Calculated properties

r2SCAN predicts that a single oxygen vacancy near the interface between (100)-oriented orthorhombic Hf₀.₅Zr₀.₅O₂ and the amorphous Al₂O₃ beneath it (0.0 Å into the a-Al₂O₃ from interface 1) (remark: one site in one model; shallow levels aren't counted; a lower structure may be missing) has an equilibrium defect charge state for EF at the orthorhombic Hf₀.₅Zr₀.₅O₂ VBM of 2 e and a lowest-energy charge state with the Fermi level at the conduction-band minimum of orthorhombic Hf₀.₅Zr₀.₅O₂ of 0.00 e.